Calculated properties

Crystal & Space group & System & Method & Remark & Energy of formation [eV] \\
\hline
CsCuBr3 & C2221 & neutral Cu vacancy defect, 40 atoms per supercell, pure elements as reference & HSE06 & doubtful: it includes the strain energy of another functional's geometry & 0.56 \\